Simulation summary

## ditungsten boride (001)/Rb₂Se₃(010) stack
r²SCAN+rVV10 results
shortest film–substrate distance: 2.51 Å
potential step due to the interface dipole: 2.42 eV

## tantalum nitride (10-10) [P-6m2]/barium molybdate (001) stack
r²SCAN+rVV10 results
remark: this method failed a lab check: work of separation
separation work: 0.35 J/m2

## copper(001) on platinum silicide (011) (MnP structure)
r²SCAN+rVV10 results
ideal work of separation (W_sep): 2.83 J/m2
work of adhesion (capped at twice the metal surface energy): 2.83 J/m2
Young's contact angle: 66 deg
interfacial separation: 1.60 Å

## Pm-3m YPt3(111) on R-3c Ga2O3(0001)
r²SCAN+rVV10 with HSE06 band edges results
remark: this method failed a lab check: a barrier's change between two metals on one substrate
Schottky barrier height for electrons: 0.88 eV
Schottky barrier height for holes: 3.75 eV

## magnesium germanium phosphide (001) on a zinc tin phosphide (100) substrate
r²SCAN+rVV10 with HSE06 band edges results
remark: not checked against measurements
valence-band offset (MgGeP₂ minus ZnSnP₂): -0.30 eV
conduction-band offset (MgGeP₂ minus ZnSnP₂): 0.07 eV

## Pnma NiSi(001) on Pca21 HfO2(100)
r²SCAN+rVV10 results
remark: this method failed a lab check: work of separation
separation work: 1.62 J/m2

## interface between crystalline Ta₃WN₄ and a-HfO₂, interfacial oxygen 4.5 nm⁻²
r2SCAN results
remark: a learned potential made the glass
vacuum work function of the separated metal slab: 6.320 eV

## Bi(0001) on TaN(10−11) (ε-TaN structure)
r²SCAN+rVV10 results
ideal work of separation (W_sep): 1.11 J/m2
work of adhesion (capped at twice the metal surface energy): 0.62 J/m2
Young's contact angle: 0 deg
interfacial separation: 1.95 Å